At the r2SCAN level, monoclinic PdAuF4 (#15) shows a C44 of 13.0 GPa, a C55 of 27.8 GPa, a C66 of 24.3 GPa, a C15 of 10.7 GPa, a C25 of 19.1 GPa and a C35 of -1.4 GPa. According to r²SCAN+rVV10, hexagonal Sc3Sb2Te (#194) has an electron occupation of the 5s subshell per tellurium atom of 1.7, an occupied Te 5s band centre relative to E_F of -12.45 eV, an electron occupation of the 5p subshell per tellurium atom of 4.7 and an occupied Te 5p band centre relative to E_F of -4.11 eV. At the r²SCAN+U level, Li2Fe2O(PO4)2F (P1) shows an electron effective mass m_e* at 11° to [110] of 11 mₑ, an electron effective mass m_e* at 14° from the (001) normal of 40 mₑ and an electron effective mass m_e* at 9° to [1−10] of 46 mₑ. According to r2SCAN, monoclinic Li2CoCrO4 (#10) has an average spin moment per Cr atom including induced moments of 2.95 Bohr magnetons. According to r2SCAN, orthorhombic Cu5ZnGe (#65) has a volume per atom of 13.2 A^3/atom. At the HSE06 level, triclinic Cs4Pd(PO4)2 (#2) shows a theoretical E_g^dir of 3.98 eV and a theoretical electronic band gap E_g with SOC included of 3.94 eV. At the r2SCAN level, tetragonal Sc4PS3 (#139) shows a ΔE_f of -2.05 eV per atom. According to r²SCAN+rVV10 shifted to the HSE06 gap, monoclinic SrZnSb (#12) has a n at 589 nm along the indicatrix axis 12° from the crystallographic c axis of 3.84, an index of refraction along b at a wavelength of 589 nm of 4.57 and an index of refraction at 22° to the a-axis for a wavelength of 589 nm of 4.59. According to r2SCAN, orthorhombic Ti5Rh4Pd (#47) has an electron occupation of the 3d subshell per titanium atom of 2.8, an occupied Ti 3d band centre relative to E_F of -2.39 eV, an electron occupation of the 4d subshell per rhodium atom of 8.3, an occupied Rh 4d band centre relative to E_F of -3.43 eV, an electron occupation of the 4d subshell per palladium atom of 9.2 and an occupied Pd 4d band centre relative to E_F of -3.79 eV. According to r²SCAN+rVV10, CsY5Te8 (C2/m) has an average partial charge on cesium by Bader partitioning of 0.83 e, an average partial charge on yttrium by Bader partitioning of 1.85 e and an average partial charge on tellurium by Bader partitioning of -1.26 e. At the r2SCAN level, Sr5PtAu (P21/m) shows a C11 of 27.0 GPa, a C12 of 16.4 GPa, a C13 of 14.4 GPa, a C22 of 38.1 GPa, a C23 of 20.0 GPa and a C33 of 26.0 GPa. According to r2SCAN, hexagonal Mg6IrIn2 (#189) has a ρλ figure of merit along the worst transport axis of 19.4 ×10⁻¹⁶ Ω m². According to r2SCAN, V2MoRu3 (P4/mmm) (remark: metallic, and in good metals electrons carry most of the heat) has a B/G of 2.77, a longitudinal sound velocity of 6.29 km/s, a shear-wave speed c_s of 3.11 km/s, a mean acoustic wave velocity of 3.49 km/s, a Debye temperature θ_D of 433 K and a minimum lattice thermal conductivity κ_min of 1.2 W/mK. At the r2SCAN level, hexagonal HfRu6P4 (#187) shows a density of states at the Fermi level of 0.37 per eV per atom. According to r2SCAN, Mg3ZnAl (C2/m) has an unscreened Drude plasma energy of 6.35 eV, a minimum unscreened plasma energy over polarizations of 5.77 eV, a lowest plasmon energy of 12.10 eV, a plasmonic FOM (−Re ε/Im ε) at 633 nm of 0.89, a solar energy absorption of an opaque layer of 20 % and a T_lum (film thickness 10 nm) of 13 %. At the r2SCAN level, monoclinic La2Mg6Ag (#12) shows a bulk modulus of 41 GPa.